First-principles data

Within an optimally tuned hybrid (PBE-based, with a spin-orbit correction), tetragonal ZrSn₂O₄ (space group I4/mmm) is found to have a calculated Eg^dir − Eg (optimally tuned hybrid) of 0.31 eV.